First-principles data

KLiBeS2 in I-4m2 | r2SCAN meta-GGA | density ρ: 2.17 g/cm3 | energy relative to competing phases: 45 meV atom⁻¹ | cohesion energy: 3.76 eV atom⁻¹
HfGaSb in P4/nmm | r2SCAN meta-GGA | density ρ: 9.65 g/cm3 | energy relative to competing phases: 129 meV atom⁻¹ | cohesion energy: 4.30 eV atom⁻¹ | Fermi-level density of states: 0.69 per eV per atom
rock-salt YTe in Fm-3m | GGA-PBE | density ρ: 6.13 g/cm3 | energy relative to competing phases: 38 meV atom⁻¹ | cohesion energy: 4.62 eV atom⁻¹ | Fermi-level density of states: 0.61 per eV per atom
yttrium hexaboride (YB<sub>6</sub>) in Pm-3m, #221 | GGA-PBE | density ρ: 3.71 g/cm3 | energy relative to competing phases: 33 meV atom⁻¹ | cohesion energy: 6.36 eV atom⁻¹ | Fermi-level density of states: 0.12 per eV per atom; vs experiment: density 3.72 g/cm³ (288 K)
Tb2W2Si2C in I4/mmm | r2SCAN meta-GGA | density ρ: 9.90 g/cm3 | energy relative to competing phases: 142 meV atom⁻¹ | Fermi-level density of states: 0.49 per eV per atom
titanium(III) oxyfluoride (TiOF) in P2<sub>1</sub>/c, #14, treated as non-magnetic | r²SCAN+D4 | density ρ: 4.12 g/cm3; vs experiment: TiOF (rutile, P42/mnm): density 4.22 g/cm³ (X-ray density, X-ray cell)
ZrCo2Si2 in I4/mmm | r2SCAN meta-GGA | density ρ: 6.63 g/cm3 | energy relative to competing phases: -57 meV atom⁻¹ | cohesion energy: 5.64 eV atom⁻¹ | Fermi-level density of states: 0.41 per eV per atom
AcNiGe2 in Cmcm | r2SCAN meta-GGA | density ρ: 8.64 g/cm3 | energy relative to competing phases: -44 meV atom⁻¹ | cohesion energy: 4.71 eV atom⁻¹ | Fermi-level density of states: 0.46 per eV per atom
SrRu2Si2 in I4/mmm | r2SCAN meta-GGA | density ρ: 6.26 g/cm3 | cohesion energy: 5.48 eV atom⁻¹ | Fermi-level density of states: 0.359 per eV per atom
CsLi3Pt6 in P6/m | r2SCAN meta-GGA | density ρ: 11.45 g/cm3 | energy relative to competing phases: 214 meV atom⁻¹ | cohesion energy: 4.27 eV atom⁻¹ | Fermi-level density of states: 0.41 per eV per atom
beta-lithium metatitanate in C2/c, #15 | r2SCAN meta-GGA | density ρ: 3.46 g/cm3 | energy relative to competing phases: -56 meV atom⁻¹ | cohesion energy: 5.60 eV atom⁻¹; vs experiment: density 3.42 g/cm³
Ge<sub>2</sub>ScV<sub>2</sub>Zr in P4mm, #99 | r2SCAN meta-GGA | density ρ: 6.20 g/cm3 | energy relative to competing phases: 14 meV atom⁻¹ | cohesion energy: 5.18 eV atom⁻¹ | Fermi-level density of states: 0.74 per eV per atom